{"formula": "Al4ZnNi", "sg": "I422", "xc": "PBE", "N(E) within ~0.4 eV of EF [states/eV per atom]": 0.343}
{"formula": "Ti3CoPd2Ge3", "sg": "Amm2", "xc": "PBE", "a [Å]": 3.732, "lattice parameter b [Å]": 11.46, "length of lattice vector c [Å]": 6.384, "mass per unit volume [g/cm3]": 7.703, "⟨dNN⟩ [Å]": 2.495, "minimum interatomic distance [Å]": 2.371}
{"formula": "SnSi4CGe4", "sg": "Imm2", "xc": "PBE", "S-wave velocity of the polycrystalline material [km/s]": 3.423, "Debye characteristic temperature from elastic data [K]": 411.7}
{"formula": "TiSiO4", "sg": "Cmmm", "xc": "HSE03", "calculated E_gap [eV]": 2.32}
{"formula": "NaLiTa2O6", "sg": "R3", "xc": "SevenNet-0 (machine-learned potential)", "Voigt–Reuss–Hill shear modulus [GPa]": 31.34, "isotropic Young's modulus in the Voigt–Reuss–Hill (VRH) scheme [GPa]": 81.76, "second-order elastic constant C11 [GPa]": 179.7, "second-order elastic constant C12 [GPa]": 87.81, "second-order elastic constant C13 [GPa]": 22.64, "second-order elastic constant C33 [GPa]": 80.83}
{"formula": "SnTiS2Se2", "sg": "Cm", "case": "ultrathin sheet, N = 2 layers", "xc": "rev-vdW-DF2", "calculated E_gap [eV]": 0.00}
{"formula": "ZrNF (001)", "sg": "P21/c", "case": "10.6-Å-thick slab", "xc": "HSE06@PBE", "calculated lowest direct band-gap energy E_dir [eV]": 2.453}
{"formula": "rock-salt BaSe", "sg": "Fm-3m", "case": "(110) surface, 4.7 Å film", "xc": "HSE06@PBE", "ionization energy [eV]": 4.86, "observed": "BaSe (cubic, Fm-3m): ionisation energy 4.7 eV (298 K, photoelectric threshold)"}
{"formula": "V2RuFe", "sg": "P4/mmm", "xc": "SevenNet-l3i5 (machine-learned potential)", "minimum optical phonon frequency ω_min at the Γ point (imaginary modes negative) [cm^-1]": 62.47}
{"formula": "H2CdGeO4", "sg": "Pm", "case": "neutral Cd vacancy (V_Cd), 32-atom host supercell", "xc": "PBEsol", "average outward breathing displacement of the defect's nearest neighbours [Å]": -0.077, "maximum atomic displacement in the host lattice [Å]": 0.337}
{"formula": "Co2NbScSb2 (11-20)", "sg": "R3m", "case": "4.2-Å-thick slab", "xc": "LDA", "ionization energy [eV]": 4.27}
{"formula": "WTa (100)", "sg": "Cmmm", "case": "8.1-Å-thick slab", "xc": "PBE", "⟨dNN⟩ [Å]": 2.691, "film thickness t from the outermost nuclear positions [Å]": 6.309, "minimum interatomic distance [Å]": 2.630}
{"formula": "HfSSe", "sg": "P3m1", "case": "ultrathin sheet, N = 2 layers", "xc": "PET-OMat-S+D3(BJ) (machine-learned potential)", "cleavage energy Ecl [J/m^2]": 0.42}
{"formula": "Ti6CN5", "sg": "P-1", "case": "neutral interstitial C (C_i), 24-atom host supercell", "xc": "LDA", "N(E) within ~0.4 eV of EF [states/eV per atom]": 0.390}
{"formula": "ScY2LaO6", "sg": "R3", "xc": "AM05", "atomic volume [Å³/atom]": 14.0}
{"formula": "MoWSeTe3", "sg": "P3m1", "case": "neutral W vacancy (V_W), 24-atom host supercell", "xc": "rev-vdW-DF2", "average outward breathing displacement of the defect's nearest neighbours [Å]": -0.085, "maximum atomic displacement in the host lattice [Å]": 0.311}
{"formula": "monoclinic KO3Cl", "sg": "P21/m", "case": "(010) surface, 11.2 Å film", "xc": "PBE0@PBE", "electron affinity (EA) [eV]": 0.57}
{"formula": "Sn2GeSi7", "sg": "Imm2", "case": "neutral Ge-on-Si antisite defect (Ge_Si) (site 4 of 7), pure-element reservoirs, 30-atom supercell", "xc": "LDA", "remark": "doubtful: it includes the strain energy of another functional's geometry", "ΔEf [eV]": -0.03}
{"formula": "K2Ge2CS (11-20)", "sg": "P3m1", "case": "5.2-Å-thick slab", "xc": "PBE", "WF [eV]": 1.50}
{"formula": "InAlSb2", "sg": "P-4m2", "case": "Te substituting for Sb, 1 in 16", "xc": "PBEsol", "a [Å]": 4.484, "length of lattice vector c [Å]": 6.399, "mean dopant-site bond length (CN = 4) [Å]": 2.848, "relative change in mean atomic volume [%]": 1.208}
{"formula": "Hf3O8", "sg": "Cmmm", "xc": "PBEsol", "remark": "doubtful", "N(E) within ~0.4 eV of EF [states/eV per atom]": 1.127}
{"formula": "RhIr3", "sg": "I4/mmm", "xc": "PBEsol", "atomic volume [Å³/atom]": 13.9}
{"formula": "Pt5S2Se8", "sg": "P1", "case": "neutral S vacancy (V_S) (site 2 of 2), pure-element reservoirs, 30-atom supercell", "xc": "PET-MAD-S 1.6 (machine-learned potential)", "remark": "doubtful: it includes the strain energy of another functional's geometry", "ΔEf [eV]": 2.11}
{"formula": "tetragonal GaMn3", "case": "neutral Mn vacancy (V_Mn) (site 1 of 2), 32-atom host supercell", "xc": "PBEsol", "average outward breathing displacement of the defect's nearest neighbours [Å]": -0.019, "maximum atomic displacement in the host lattice [Å]": 0.099}